Computed values

## ZnVMg6O8 (P4/mmm, no. 123), substitutional chlorine on the oxygen site (Cl_O) (next to 2 Mg, 2 V and 2 Zn), doped with 6.25% chlorine
TASK results
remark: doubtful: the moment doesn't fit the electron count, so bands are partly filled on this k-mesh
net μ_spin per cell: 6.495 μ_B
max. atomic spin moment m_s: 2.877 μ_B

## Bi2ScLaO6 (R3, no. 146), substitutional cadmium on the bismuth site (Cd_Bi) (site 2 of 2), substitution level 1/6
r²SCAN+D3(BJ)-ATM results
net μ_spin per cell: 1 μ_B
max. atomic spin moment m_s: 0.188 μ_B